Calculated properties

Task: estimate the PBEsol on HSE06 geometries result for the Ge-N pair (Ge_{Al}–N_{i}) in 2H-aluminium nitride (charge -1, spin 1/2, about Cs symmetry, nucleus: N with 3 Al at 1.87 to 1.89 Å and 1 Ge at 1.96 Å, 1.96 Å from the atom with the most spin, mean of 2 alike) (remark: this charge is never the stable one).
Answer: ¹⁴N isotropic hyperfine coupling constant 49.0 MHz, axial part b of the ¹⁴N hyperfine interaction (A∥ = a_iso + 2b) 5.43 MHz, quadrupolar coupling constant CQ for nitrogen-14 1.39 MHz and Voronoi spin population of the atom 0.120 electrons

Q: What does PBEsol on HSE06 geometries give for the As-Li pair (As_{N}–Li_{Ga}) in hexagonal gallium mononitride (charge +1, spin 1/2, about C1 symmetry, nucleus: N with 3 Ga at 1.89 to 1.91 Å and 1 Li at 1.93 Å, 2.84 Å from the atom with the most spin) (remark: a lower, rearranged state exists)?
A: The ¹⁴N isotropic hyperfine coupling constant is 13.7 MHz, the axial part b of the ¹⁴N hyperfine interaction (A∥ = a_iso + 2b) is 5.06 MHz, the quadrupolar coupling constant CQ for nitrogen-14 is -1.28 MHz and the Voronoi spin population of the atom is 0.105 electrons.